Simulation summary

r2SCAN with half a core hole predicts that the mean spectrum of 8 random O atoms in amorphous In-Ga-O with In:Ga = 2:1 (defect-free, melt-quenched sample 8, broadened by 1 eV, energy scale aligned to the experimental peak of ZnO) (remark: not checked against measurements; a learned potential made the glass) has a σ_peak (O K-edge absorption, 1st of 2 peaks) of 0.95 Mb and an O K-edge absorption cross section at the 2nd of 2 peaks of 0.94 Mb.
DFT-r2SCAN predicts that a sodium–carbon defect pair (Na(i)–C(Si)) in diamond cubic silicon (#227) (M_tot = 0 μ_B at q = +1, M_tot = 1 μ_B at q = 0) (remark: one charge is never the lowest (negative U); the pair isn't bound at some charges; this method missed its lab check) has a (1+/0) defect level above the top of the valence band of 0.71 eV and a (1+/0) defect level below the bottom of the conduction band of 0.06 eV.
PBEsol on HSE06 geometries predicts that a vacancy–scandium defect pair (VMg–ScMg) in magnesia (MgO) (#225) (charge 0, spin 1/2, about Cs symmetry, nucleus: O with 6 Mg at 2.08 to 2.14 Å, 2.94 Å from the atom with the most spin, mean of 2 alike) (remark: HSE06, which gave the structure, may spread the hole too far) has an isotropic part of the ¹⁷O hyperfine tensor of -1.15 MHz, an electron–nuclear dipolar coupling constant T for ¹⁷O (A∥ = A_iso + 2T) of -5.91 MHz, an oxygen-17 quadrupole coupling constant (QCC) of -0.70 MHz and a local spin population from Voronoi analysis of 0.037 electrons.
r2SCAN+rVV10//rev-vdW-DF2 gives the reaction Cu(vtms)* → Cu* + vtms* on Al/Cu-terminated θ-CuAl2(101) (vtms: vinyltrimethylsilane, SiC5H12) (remark: the same calculation in rev-vdW-DF2 missed its lab check; the saddle has no imaginary mode on a rigid slab) an E_TS − E_IS, with the adsorbed reactant as initial state of 0.54 eV.